crystal	space group	system	method	result
CaNi2Ge2(001) surface	I4/mmm, tetragonal	no spin	r2SCAN meta-GGA	electron work function 2.4 eV
AuSn3Se2	P-3m1	(01-11) surface	r2SCAN+rVV10	γ_surf 0.5 J m-2